HSE06 predicts that LiC2O2 (space group C2/m) (+1% isotropic strain within the (010) plane) (remark: without LO-TO splitting) has a highest Γ-point phonon frequency of 1896 cm-1.
PBEsol gives Zr2MoPt (space group Fm-3m) a K0 of 182 GPa.
r²SCAN gives Ti3Pt2Au (space group P4/mmm) (on the lattice of Sc3Pt2Au) a DOS near EF (about ±0.2 eV) of 1.110 states/eV per atom, an electron spin polarization in an energy window around EF of 42.51 % and a highest spin moment of any atom of 1.103 μ_B.
r²SCAN predicts that InAl2P2As (space group I-4m2) (-1.2% uniaxial strain parallel to [110]) has a calculated Eg (direct) of 2.098 eV.
PBEsol predicts that SiGe2 (space group P-3m1) has a lowest ω_opt(Γ) (< 0 if imaginary) of 60.24 cm-1, a mean κ_lat (T = 300 K) of 45.11 W/m·K, an in-plane (⊥ c) lattice thermal conductivity at room temperature of 49.25 W/m·K, a κph ∥ c at room temperature of 36.84 W/m·K and an average lattice thermal conductivity of the isotopically pure crystal at room temperature of 50.35 W/m·K.
HSE06 gives Ba4SeS2Te (space group Pmmm) an E_f of -2.19 eV per atom.
BEEF-vdW gives Ta2NbC3 (space group P4/nmm) an E_f of -0.62 eV per atom.
PBEsol predicts that TiVW2N4 (space group Pmm2) has a Debye temperature from elastic wave velocities of 704.9 K.
mTASK predicts that Li2InBS4 (space group I-4) has a calculated Eg (direct) of 4.677 eV.
PBEsol+SOC gives BaIrSiO6 (space group P312) (-2% uniaxial strain parallel to [11-20]) a DOS near EF (about ±0.2 eV) of 0.586 states/eV per atom, a highest spin moment of any atom of 0.159 μ_B and a highest atom-resolved orbital moment mL in absolute value of 0.028 μ_B.
r²SCAN gives TiWCu (space group P4/nmm) (+1.2% isotropic strain within the (110) plane) a lattice parameter a of 3.151 angstrom, a lattice constant c of 8.938 angstrom, a crystallographic density Dx of 11.05 g/cm^3, a ⟨dNN⟩ of 2.622 angstrom, a minimum distance from Ti to its nearest neighbors of 2.627 angstrom and a longest Ti–neighbour distance in the first coordination sphere of 2.779 angstrom.
PBEsol+DMFT predicts that Lu2Mn3NiGe4 (space group C222) has a largest persistent d-electron local moment in the paramagnet of 2.277 μ_B and a largest unscreened (instantaneous) d-shell local moment of 2.794 μ_B.
r²SCAN gives Al4As2PSb (space group I-4) (remark: without LO-TO splitting) a highest Γ-point phonon frequency of 392 cm-1.
HSE06 gives CaMg3Ge8 (space group R-3m) an E_f of -0.14 eV per atom.
HSE06 gives LuAuOS (space group Cmme) a calculated Eg (direct) of 0.950 eV.
r²SCAN gives Zr2Ti3VO2 (space group Imm2) (-2.4% uniaxial strain parallel to [010]) (remark: without LO-TO splitting) a highest Γ-point phonon frequency of 544 cm-1.